Calculated properties

hybrid DFT (HSE06) gives SrBrCl (P6̄2m) a theoretical band gap of 5.6 eV.

r2SCANh gives Ge₂AsP₃ (Pnma) a theoretical band gap of 1.7 eV.

hybrid DFT (HSE06) predicts that SbI (C2/m) has a theoretical band gap of 1.3 eV.

r2SCAN+rVV10 gives CsRb3NaH5 (P4/nmm) a theoretical band gap of 3.1 eV.

hybrid DFT (HSE06) gives thallium copper tin telluride (TlCuSn₄Te₅) (I4̄) a theoretical band gap of 0.7 eV.

hybrid DFT (HSE06) gives barium magnesium sulfide (BaMgS₂) (Cmc2₁) a theoretical band gap of 3.3 eV.

hybrid DFT (HSE06) predicts that HfSbI (Pmmn) has a theoretical band gap of 0.0 eV.

DFT (r2SCAN) gives sodium copper sulfide (NaCu₂S₂) (R3m) a theoretical band gap of 0.0 eV.